Calculated properties

Q: What does HSE06 give for K4MgS3 (space group No. 12)?
A: The calculated least direct gap is 3.63 eV, the density is 1.96 g/cm³ and the energy above competing phases is 85 meV/atom.

Q: What does HSE06 give for As2S3 (space group No. 164)?
A: The calculated least direct gap is 1.35 eV.
Measurements on As2S3 (phase not stated) find a smallest direct gap of 2.8 eV (single crystal, absorption).